Simulation summary

LDA predicts that the scandium gallium telluride Sc5GaTe4 in I4/m (P = 0.5 GPa) has a density of states within about 0.2 eV of the Fermi level of 0.530 states/eV per atom.
HSE06 gives L12 NbCo3 in Pm-3m a density of states within about 0.2 eV of the Fermi level of 0.383 states/eV per atom and a mean Fermi velocity of 4.769 10⁵ m/s.